{"formula": "AlN (aluminum nitride)", "sg": "No. 186", "case": "ordered alloy with Zn substituting for 1 of 8 Al atoms, wurtzite phase, neutral Al7ZnN8 cell with P3m1 symmetry, sheared on the (10-10) plane in the [-12-10] direction, all other stresses relaxed to zero", "xc": "r2SCAN", "distance between the Al-N neighbours that the load stretches most (at 17.5% shear strain) [Å]": 1.930, "distance between the Al-N neighbours that the load stretches most (at 21% shear strain) [Å]": 1.938, "distance between the Al-N neighbours that the load stretches most (at 23.3% shear strain) [Å]": 1.942, "distance between the Al-N neighbours that the load stretches most (at 24.5% shear strain) [Å]": 1.943, "distance between the Al-N neighbours that the load stretches most (at 26.2% shear strain) [Å]": 1.939, "distance between the Al-N neighbours that the load stretches most (at 28% shear strain) [Å]": 1.923}
{"formula": "SiHCl3 adsorbed on single-layer MoS2 without a substrate", "case": "molecular adsorbate, areal density 0.72 nm⁻²", "xc": "r²SCAN+rVV10", "deformation energy of the surface [eV]": 0.00, "deformation energy of the adsorbate [eV]": 0.00, "interaction energy of the deformed adsorbate and surface [eV]": -0.36, "nonlocal dispersion term of the adsorption energy [eV]": -0.29, "zero-point energy change on adsorption [eV]": 0.01, "highest harmonic wavenumber of the adsorbate [cm-1]": 2299}
{"formula": "InGaZnO4 (amorphous)", "case": "O atom (bonded to 1 In and 3 Zn; 3.77 Å from the defect) at an O vacancy (charge 0; the missing O was bonded to 1 In and 3 Zn; nearest metals Zn at 1.6 Å, Zn at 1.8 Å, In at 1.9 Å, Zn at 2.5 Å and Ga at 3.3 Å)", "xc": "r2SCAN", "remark": "not checked against measurements; a learned potential made the glass; with the core hole its sign may differ", "initial-state O 1s binding-energy shift (relative to its element's mean in the defect-free film) [eV]": 0.21, "initial-state O 1s binding-energy shift (relative to the same atom without the defect) [eV]": 0.11}
{"formula": "(101)-oriented α-cristobalite SiO2 with a single-silanol surface concentration of 4.9 × 10¹⁴ cm⁻²", "case": "surface O atom (bonded to H and Si, and to Zr of the adsorbate; 0.1 Å above the adsorbate-free surface's top heavy atom; one of 2 alike) beside intact adsorbed ZrF4, adsorbed at a surface density of 0.61 × 10¹⁴ per cm²", "xc": "r²SCAN+rVV10", "bond length O-H [Å]": 0.97, "bond length O-Si [Å]": 1.66, "bond length O-Zr (to the adsorbate) [Å]": 2.41}